Calculated properties

compound	case	functional	remark	free surface segregation energy E_seg (bulk Cu substitutional reference, most stable site on either fracture surface, exothermic negative) [eV]
Ti at the Σ13 (431)[-111] symmetric tilt grain boundary in fcc Cu	one solute atom per 0.98 nm²	r²SCAN	not checked against measurements	-0.36